F-43m InAs host with antimony incorporated at 3.12% of the arsenic lattice positions (5.6×10²⁰ cm⁻³), periodic dopant array, charge state q = 0, cell fixed to the undoped r2SCAN+rVV10 lattice, no SOC by HSE06 on r2SCAN geometries (remark: not checked against measurements) => band velocity relative to the undoped band's (corrected for the array's band folding, conduction band, at the level that one electron per dopant would reach) 1, spectral weight kept by the unfolded band (conduction band, at the level that one electron per dopant would reach) 97 %, share of the band on Sb (conduction band, at the level that one electron per dopant would reach) 1.3 %, share of the band on the replaced atom before doping (conduction band, at the level that one electron per dopant would reach) 1.2 %
a 6-layer stack of WSe2 in AbA CaC BcB CaC AbA BcB stacking, sites lettered from the bottom, anions in capitals by LDA (remark: not checked against measurements) => mean electrostatic potential at layer 2's atoms minus layer 1's (from the bottom) 78.3 mV, mean electrostatic potential at layer 3's atoms minus layer 2's (from the bottom) 63.7 mV, mean electrostatic potential at layer 4's atoms minus layer 3's (from the bottom) -63.6 mV, mean electrostatic potential at layer 5's atoms minus layer 4's (from the bottom) -65.5 mV, mean electrostatic potential at layer 6's atoms minus layer 5's (from the bottom) -78.3 mV
reaction Ru(chd)(CO)3* → Ru(CO)3* + chd* on Al-terminated RuAl(100) precovered with 6.2 CH3 per nm², 1.61 nm² cell, chd: 1,3-cyclohexadiene by rev-vdW-DF2 (remark: this method missed its lab check on clean surfaces' barriers; DFT didn't follow the whole path) => activation barrier from the adsorbed reactant 1.05 eV, energy of the transition state relative to the gas-phase reactant 0.37 eV
amorphous Ga-Zn oxide (Ga:Zn = 5:1), O vacancy holding one H (charge 0; as H on metal; the missing O was bonded to 3 Ga; nearest metals Ga at 1.5 Å, Ga at 2.9 Å, Ga at 3.1 Å, Ga at 3.2 Å and Ga at 3.3 Å) by HSE06 (remark: not checked against measurements; a learned potential made the glass) => energy relative to the mean of the two neighbouring charge states (positive if this form is never stable) 1.23 eV
MoH2Cp2 adsorbed on Mo(110) precovered with 10.3 CO per nm², 1.75 nm² surface supercell by optB88-vdW//rev-vdW-DF2 (remark: the same calculation in rev-vdW-DF2 missed its lab check on clean surfaces; an adsorbate's ring lies on the surface, and has nearly left its metal; an adsorbed state may be short-lived; it may split as it lands) => change in adsorption energy from the clean surface (positive if weaker) 2.63 eV
MgZnO2 (Pmc21), P on O's site, an ordered alloy, on the 2a site with 2 Mg + 2 Zn neighbours at a mean 1.98 Å by DD-RSH-CAM (remark: the host's gap may be too wide; this method missed its lab check) => transition level above valence band (0/-1) 4.07 eV, transition level below conduction band (0/-1) 1.67 eV
α-cristobalite SiO2(101) with a single-silanol density of 4.9 nm⁻², reaction O-H* + Si2Cl6 + NH3 → O-Si(SiCl3)Cl2* + NH3·HCl (first ligand exchange; SiCl3 = trichlorosilyl), 1.63 nm² surface cell by HSE06-D3(BJ)//r2SCAN+rVV10 => calculated gap of the thin slab with its surface states (before the step) 7.75 eV, highest occupied level of the slab (before the step, relative to vacuum) -9.20 eV, lowest unoccupied level of the slab (before the step, relative to vacuum) -1.44 eV
Br transfer from adsorbed TiBr4 to the surface, leaving adsorbed TiBr3, on Si-terminated C54-TiSi2(111) already bearing 8.8 CH3 per square nanometer, 1.36 nm² surface supercell by rev-vdW-DF2 (remark: the surface itself rearranges; the layer rearranges into a higher form than its reference, and a lower one may exist; may include a further rebuilding of the surface) => Ti-Br distance in the transition state (breaking bond) 3.31 Å, magnitude of the transition state's imaginary frequency (rigid slab) 17 cm-1, net Bader charge on the adsorbate in the transition state -0.47 e, zero-point correction to the forward barrier -0.01 eV